Compound; Space group; Method; Elastic Debye temperature [K]
LaTeF; P63/mmc; PBEsol; 285.5